Compound  Space group  measured  Theory  Remark  Calculated bandgap [eV]
RbAuTiO3  Imma  -  HSE06 hybrid DFT  -  4.02
InS  Pnnm  band gap = 2.07 eV (orthorhombic, 4.2 K)  HSE06 hybrid DFT  -  2.53
Ba3Sr2Sn4O13  P4/mmm  -  r²SCAN+rVV10  -  1.96
TaNi4PtTe2  I4/mmm  -  r2SCAN meta-GGA  -  0.00
Ga2Ge2O7  P-1  -  HSE06 hybrid DFT  -  4.21
AcHO  P4/nmm  -  DD-r²SCANH with spin-orbit coupling  -  4.62
BiMgTaO6  P-421m  -  HSE06 hybrid DFT  -  1.80
Rb2ZnSnTe4  I-42m  -  HSE06 hybrid DFT  -  1.43
CsLa2AgTe4  P21/c  -  HSE06 hybrid DFT  -  1.98
GaMoO4  C2/m  -  HSE06 hybrid DFT  -  2.55
ScNi2P2  Pnma  -  r2SCAN meta-GGA  -  0.00
PrYSiO4Te  Pbcm  -  HSE06 hybrid DFT  4f levels left out  2.93
InAl2Cl7  C2  -  r2SCAN meta-GGA  -  4.53
Sc3Ti2N5  R-3m  -  r2SCAN meta-GGA  -  0.00
BaCa2H6  P-62m  -  HSE06 hybrid DFT  -  3.89
PbTi2O6  P-31m  -  HSEsol  -  2.62
LiMg7Te7Cl  P-4  -  HSE06 hybrid DFT  -  2.81
Na2C2O4  P21/c  -  r²SCAN+rVV10  -  3.81
MnCoGe  Ima2  -  r2SCAN meta-GGA  -  0.00
BaCdSiTe4  Ama2  -  HSE06 hybrid DFT  -  1.63
pyrite-type ZnS2  -  band gap = 2.7 eV  r2SCAN meta-GGA  -  1.81
ordered MgSe0.75S0.25  Pm-3m  -  DD-RSH-CAM with spin-orbit coupling  -  3.16
Ge7OsSi8S32  P-4  -  r²SCANh  -  1.50
Sr2BeSi  P63/mmc  -  r²SCAN+rVV10  -  0.00